Computed values

Within r2SCAN's bands fitted to HSE06's (without spin-orbit coupling), YBiTe3 (space group R-3m, rhombohedral) (temperature: 600, bands: hse06, carriers: holes, doping: 19) is found to have an input band gap at the HSE06 level of 1.02 eV.

α-PbO2-type germanium dioxide (temperature: 300, bands: hse06, carriers: electrons, doping: 19) was studied in r2SCAN's bands fitted to HSE06's (without spin-orbit coupling), where its input band gap at the HSE06 level equals 3.98 eV.

wurtzite BeTe (space group P63mc) (temperature: 300, bands: hse06, carriers: holes, doping: 19) was studied in r2SCAN's bands fitted to HSE06's (without spin-orbit coupling), where its input band gap at the HSE06 level equals 2.92 eV.